Simulation summary

Formula; Space group; Case; Method; Remark; Result
RuCo2Al; -; (110) film, about 8 Å thick, with Pt for the outermost Al; DFT (r2SCAN); -; "density of electronic states g(E) within roughly 0.2 eV on either side of the Fermi level 0.685 states/eV per atom; spin polarization near EF -46.31 %; maximum site-projected spin moment 1.961 μ_B"
Ag2Al(110) slab; C2/c; 8.2-Å-thick slab; r2SCAN+rVV10; doubtful: a label or description may not fit the structure that was computed; density of electronic states g(E) within roughly 0.2 eV on either side of the Fermi level 0.238 states/eV per atom
Zr2ZnSi(010) slab; Amm2; 5.7-Å-thick slab; vdW-DF3-opt2; -; density of electronic states g(E) within roughly 0.2 eV on either side of the Fermi level 1.115 states/eV per atom
Y2CuAl3(010) slab; Cm; 6.6-Å-thick slab; hybrid DFT (HSE06); -; density of electronic states g(E) within roughly 0.2 eV on either side of the Fermi level 0.413 states/eV per atom
Ru2Co2CuAl5(110) slab; P4/mmm; 8.4-Å-thick slab; HISS; -; density of electronic states g(E) within roughly 0.2 eV on either side of the Fermi level 0.299 states/eV per atom
NbS2; R3m; 2D form, thickness 1 layer; DFT (PBEsol); -; density of electronic states g(E) within roughly 0.2 eV on either side of the Fermi level 0.638 states/eV per atom
Ca2In2Bi3; -; (001) surface slab, film thickness ca. 10 Å, {0001} surface in the underlying hexagonal setting, Tl substitution at the outermost In positions; DFT (PBEsol); -; density of electronic states g(E) within roughly 0.2 eV on either side of the Fermi level 0.372 states/eV per atom
Y5AuSe4(100) slab; I4/m; 18.1-Å-thick slab; DFT (PBEsol); -; density of electronic states g(E) within roughly 0.2 eV on either side of the Fermi level 0.485 states/eV per atom
Pt3Te8(0001) slab; R-3; 3.6-Å-thick slab; DFT (PBEsol); doubtful; density of electronic states g(E) within roughly 0.2 eV on either side of the Fermi level 0.428 states/eV per atom
Ir4RhAl5(110) slab; P4/mmm; 8.5-Å-thick slab; DFT (PBEsol); -; density of electronic states g(E) within roughly 0.2 eV on either side of the Fermi level 0.416 states/eV per atom
NbRhNi2(001) slab; Pmmn; 4.6-Å-thick slab; DFT (r2SCAN); -; density of electronic states g(E) within roughly 0.2 eV on either side of the Fermi level 0.742 states/eV per atom
IrCuO4(110) slab; I41md; 4.4-Å-thick slab; DFT (PBEsol); -; density of electronic states g(E) within roughly 0.2 eV on either side of the Fermi level 1.123 states/eV per atom
Ba5RhAu2(100) slab; Pbam; 9.0-Å-thick slab; DFT (r2SCAN); -; density of electronic states g(E) within roughly 0.2 eV on either side of the Fermi level 0.793 states/eV per atom
HfGe(001) slab; Fm-3m; 16.1-Å-thick slab; r2SCAN+SOC; -; density of electronic states g(E) within roughly 0.2 eV on either side of the Fermi level 0.191 states/eV per atom
Nb3W4Mo4; -; (100) film, about 14 Å thick (on the ordered crystal's own axes), with Al for the outermost W; DFT (PBEsol); -; density of electronic states g(E) within roughly 0.2 eV on either side of the Fermi level 0.633 states/eV per atom
Hf2TiC2(010) slab; C2/m; 9.2-Å-thick slab; DFT (PBEsol); -; density of electronic states g(E) within roughly 0.2 eV on either side of the Fermi level 0.404 states/eV per atom
Mn2Bi3; -; (0001) film, about 9 Å thick, with Ti for the outermost Mn; DFT (PBEsol); -; "density of electronic states g(E) within roughly 0.2 eV on either side of the Fermi level 0.679 states/eV per atom; spin polarization near EF -30.21 %; maximum site-projected spin moment 3.037 μ_B"
FePt2; I4/mmm; (001) surface, 17.0 Å film; DFT (PBEsol); -; "density of electronic states g(E) within roughly 0.2 eV on either side of the Fermi level 0.823 states/eV per atom; spin polarization near EF -24.88 %; maximum site-projected spin moment 2.986 μ_B; magnetocrystalline anisotropy energy per unit film area (positive for an easy axis) 35.73 mJ/m²; orbital magnetic moment of the most magnetic element 0.045 μ_B"
Co2ZnAl3(101) slab; P4/mmm; 5.5-Å-thick slab; TASK; -; "density of electronic states g(E) within roughly 0.2 eV on either side of the Fermi level 0.356 states/eV per atom; spin polarization near EF 5.05 %; maximum site-projected spin moment 1.500 μ_B"
Mo2ReSSe5; Cm; 2D form, thickness 1 layer; optB88-vdW; doubtful: the average over energy may be far from the value at the Fermi level itself, and can even change the other way; density of electronic states g(E) within roughly 0.2 eV on either side of the Fermi level 0.616 states/eV per atom
MgZnIn; -; (11-20) surface slab, ~9 Å thick, outermost In replaced by Al; WC; -; density of electronic states g(E) within roughly 0.2 eV on either side of the Fermi level 0.494 states/eV per atom
Ta2Nb2Mn; I4/mmm; -; TM; -; density of electronic states g(E) within roughly 0.2 eV on either side of the Fermi level 0.824 states/eV per atom
Sc6AgTe2(10-10) slab; P-62m; 6.7-Å-thick slab; r2SCAN+rVV10; -; density of electronic states g(E) within roughly 0.2 eV on either side of the Fermi level 1.317 states/eV per atom
Ni2CuAl4(11-20) slab; R-3m; 10.1-Å-thick slab; HISS; -; density of electronic states g(E) within roughly 0.2 eV on either side of the Fermi level 0.272 states/eV per atom